formula & space group & functional & bulk modulus [GPa] \\
\hline
BaLi2Te2 & Pnma & DFT (r2SCAN) & 29 \\